## cubic Y2O3 (Ia-3), F–vacancy complex (F(O)–V(O)), charge 0, spin 1/2, about C1 symmetry, nucleus: Y with 4 O at 2.22 to 2.35 Å and 1 F at 2.58 Å, with the most spin
HSE06 results
remark: hardly checked against measurements for such a metal; the orbital term is left out, and may be large; the isotropic part lacks core polarization
isotropic ⁸⁹Y hyperfine coupling a: -38.8 MHz
axial ⁸⁹Y hyperfine coupling b (A∥ = a + 2b): -4.47 MHz